DFT results

formula & symmetry & system & method & remark & result \\
\hline
β-Si3N4(0001) with 6.0 NH2 and 6.0 NH per nm² & - & Cl atom (in Cl2HSi; bonded to Si; one of 2 alike) of the adsorbed product of the step N-H* + SiHCl3 → N-SiHCl2* + HCl, coverage 0.67 per nm² & PBEsol ΔSCF on r2SCAN+rVV10 geometries & not checked against measurements; the product may have lower forms & Cl 2p3/2 binding energy shift relative to Cl bonded to Si in gas-phase SiHCl3 -2.40 eV \\
Ru(0001)-p(2×2)-O (θ = 1/4, hcp sites) & - & surface Ru atom (bonded to 9 Ru, and to C of the adsorbate; 1.2 Å below the adsorbate-free surface's top heavy atom; one of 2 alike) beside intact adsorbed MgCp2, at a coverage of 0.99/nm² & r2SCAN ΔSCF on r2SCAN+rVV10 geometries & its lab check passed, but had no case like this; partly dissociated, with a bond stretched by over 18% & Ru 3d5/2 core-level binding energy (CLBE, Fermi-level reference, aligned to one measured peak) 279.60 eV; Ru 3d5/2 relative binding energy (substrate line set to zero) -0.39 eV; initial-state contribution to the substrate-referenced ruthenium 3d5/2 binding-energy shift -0.36 eV; final-state relaxation term in BE(Ru 3d5/2) − BE(substrate Ru 3d5/2) -0.03 eV \\
hydroxylated ZrO2(-111) in the monoclinic phase, with 4.5 bridging OH/nm² & - & reaction OH* + aniline → NHPh* + H2O, 10 Pa gas pressure, 1.33 nm² cell & transition-state theory on HSE06-D3(BJ)//r2SCAN+rVV10 & r2SCAN+rVV10 missed its lab check on sticking probabilities; includes a rearrangement of the surface & log10(net TOF / s⁻¹) at 150 °C, without competing reactions -1.4; log10(net TOF / s⁻¹) at 250 °C, without competing reactions 2.0; log10(net TOF / s⁻¹) at 350 °C, without competing reactions 4.0; log10(net TOF / s⁻¹) at 450 °C, without competing reactions 4.1 \\
cubic Al1 Rh1 & #221 & random distribution of rhodium vacancies, concentration 24% on the rhodium sublattice, 11.8 per 100 sites overall, frozen ions, orientationally averaged & r2SCAN + Kubo-Greenwood on PBEsol geometries & not checked against measurements & residual resistivity ρ0 103 μΩ cm; specific residual resistivity of the defects ρ0/c 8.7 μΩ cm per % of sites \\
a-InGaZnO (In:Ga:Zn = 1:2:1) & - & O atom (bonded to 3 Ga and 1 Zn; 3.13 Å from the defect) at an O vacancy (charge +2; the missing O was bonded to 2 Ga and 1 Zn; nearest metals Zn at 2.2 Å, Ga at 2.3 Å, Ga at 2.6 Å, Zn at 3.3 Å and Zn at 3.5 Å) & r²SCAN & not checked against measurements; a learned potential made the glass; without the cell's charged background, about 0.2 eV higher per unit of positive charge; with the core hole its sign may differ & initial-state contribution to the O 1s binding energy shift from the average over O atoms in the defect-free film 0.78 eV; O 1s binding energy shift without final-state effects, relative to the same atom in the absence of the defect 0.21 eV \\
Re migration along the Σ5 (210)[001] symmetric tilt grain boundary in fcc Ir & - & - & PBEsol & the same calculation in r2SCAN missed its lab check & activation energy Q for diffusion parallel to [001], incl. any defect formation 3.38 eV; activation energy Q for diffusion parallel to [1-20], incl. any defect formation 3.54 eV \\
bare TiN (100) substrate & - & C atom (bonded to 3 F and C; one of 2 alike) of intact adsorbed hexafluoroacetylacetone (enol), at a coverage of 0.86/nm² & r2SCAN on r2SCAN+rVV10 geometries & at best metastable, as a reacted form is lower & ground-state q_Bader(C) 1.77 e; Bader charge on C in the core-hole state, including the charge of the hole 0.75 e; number of electrons gained by the adsorbate on core-hole formation from Bader analysis, which overestimates the charge transfer 0.55; range (max − min) of C 1s shifts over like atoms in the initial-state approximation 0.29 eV \\
hydroxylated monoclinic HfO2(-111), with 2.3 terminal OH and 2.3 bridging OH per nm² & - & S atom (in ClOS; bonded to O and Cl, and to O of the surface) of reacted SOCl2 (split into ClOS (on Hf and O) and Cl (on Hf)), coverage 0.76 per nm² & HSE06 ΔSCF on r2SCAN+rVV10 geometries & not checked against measurements; other products may be lower; less sure, as electrons probably drifted into a level that the hole pulls down & S 2p3/2 XPS chemical shift with respect to S bound to O and 2 Cl in gas-phase SOCl2 -1.57 eV \\
fragmentation of gaseous C(OH)2 into C(OH) and OH⁻ upon electron capture & - & - & r2SCAN-D4//ωB97X-D3(BJ) & not checked against measurements & thermochemical reaction threshold ΔE(0 K) 2.90 eV \\
Hf2Au & I4/mmm & - & RPBE + Boltzmann transport with electron-phonon scattering & the same calculation in r2SCAN missed its lab check & phonon-limited electrical resistivity along a at 295 K 21.9 μΩ cm; ρc(295 K), phonon-limited 25.6 μΩ cm; resistivity due to phonon scattering at T = 295 K (1/σ_avg, with σ averaged over directions) 23.0 μΩ cm; phonon-limited electron mean free path at 295 K, calculated as ρλ divided by the phonon-limited resistivity 9.93 nm \\
Si(001)-(2×1):Cl at an in-plane strain of +3.0% & - & reaction H(g) + Cl* → HCl(g) (abstraction by a radical) at a surface Si atom, cell cross-section 2.51 nm² parallel to the surface & transition-state theory on HSE06-D3(BJ)//r2SCAN+rVV10 with a CCSD(T) cluster correction & r2SCAN+rVV10 missed its lab check on barriers & log10 of the rate in s⁻¹ per unoccupied site for gas-phase reactant at 1 Torr crossing the barrier at 400 °C 2.2; log10 of the rate in s⁻¹ per unoccupied site for gas-phase reactant at 1 Torr crossing the barrier at 600 °C 3.1; log10 of the rate in s⁻¹ per unoccupied site for gas-phase reactant at 1 Torr crossing the barrier at 800 °C 3.7; log10 of the rate in s⁻¹ per unoccupied site for gas-phase reactant at 1 Torr crossing the barrier at 1000 °C 4.1 \\
N-decorated O vacancy near the interface of amorphous Al2O3 on amorphous InGaZnO4 & - & 0.4 Å deep in a-Al2O3, measured from interface 2 & r²SCAN & one site in one model; includes a wider rearrangement of the stack; an unsure charge correction; the same calculation in HSE06 missed its lab check & (+4/+2) charge transition level above the a-InGaZnO4 VBM 0.90 eV \\
gaseous HfF3 & - & - & ωB97X-D3(BJ) & - & electric dipole moment 0.02 D \\
α-cristobalite SiO2(101) with 4.9 single silanols per nm² & - & reaction O-H* + WF6 → O-WF5* + HF (first ligand exchange), 1.63 nm² cell & r2SCAN+rVV10 & - & ZPE correction to the activation barrier, relative to the adsorbed state -0.01 eV; zero-point energy correction to the transition-state energy relative to the separated reactants 0.01 eV; ΔE_ZPE of adsorption, prior to reaction 0.01 eV; zero-point vibrational contribution to the energy of reaction, from isolated reactants to isolated products -0.08 eV \\
free-standing wurtzite (P6_3mc) AlN(0001) slab with 3 cation layers & - & 2×2 cell, with 1 × (N³⁻ added on the positive face and N³⁻ taken off on the negative face) per 33 Å² cell & r2SCAN+rVV10 & not checked against measurements & average bond length d_avg of N coordinated to 3 metal atoms at the surface with positive polarization charge 1.91 Å; average Bader charge of 3-fold coordinated N on the positive polar surface -2.08 e; average bond length d_avg of N coordinated to 4 metal atoms at the surface with positive polarization charge 1.91 Å; average Bader charge of 4-fold coordinated N on the positive polar surface -2.39 e \\
dissociative splitting of Si2(ads) to 2 Si(ads) over Al-terminated Al3Ti (110) & - & - & rev-vdW-DF2 & this method missed its lab check & activation barrier relative to the adsorbed reactant 0.26 eV \\